Computed values

vacancy-ordered double perovskite Br₆K₂Sn (Fm3̄m), +1.6% biaxial strain in the (001) plane
functional: r2SCAN
computed electronic band gap: 1.60 eV

ScSbSe3, sheet
functional: r2SCAN
computed electronic band gap: 1.40 eV

scandium yttrium aluminum nitride (ScYAlN₃) (I4mm), on the lattice of ScInAlN3
functional: PBE
computed electronic band gap: 0.24 eV

fluorite-type CoSi₂ (Fm3̄m), +1% biaxial strain in the (001) plane, other dimensions held
functional: LDA
computed electronic band gap: 0.00 eV

indium gallium oxide (In₃GaO₆) (R3), +1.6% biaxial strain in the (10-10) plane, other dimensions held
functional: PBEsol
computed electronic band gap: 1.09 eV

S₂Se (C2), at 4 GPa
functional: HSE06@PBE
computed electronic band gap: 1.53 eV

strontium ruthenium tin oxide (Sr₂RuSnO₆) (I4/m), at 10 GPa
functional: PBEsol
computed electronic band gap: 0.00 eV

lanthanum tantalum niobium oxide (La₂TaNbO₈) (C2)
functional: B3LYP
computed electronic band gap: 5.60 eV

spinel In₂MgO₄, at 15 GPa
functional: LDA
computed electronic band gap: 2.33 eV

cesium lead tin iodide (CsPbSnI₅) (Fmmm)
functional: PBE0@PBE
computed electronic band gap: 3.11 eV

NiAg₂Cu₄ intermetallic (I4mm), -1.5% biaxial strain in the (001) plane
functional: revTPSS
computed electronic band gap: 0.00 eV

Ga₂SSe, freestanding sheet
functional: HSE03
computed electronic band gap: 3.00 eV

CaTiO2Se (P4/mmm)
functional: WC
computed electronic band gap: 0.77 eV

GeHfO4 (P321)
functional: r2SCAN
computed electronic band gap: 4.53 eV

Al₂Ga₂PSb₃ (P3m1)
functional: PBEsol
computed electronic band gap: 0.00 eV

Sc3Ga2N5 (C2/m)
functional: PBE
computed electronic band gap: 1.15 eV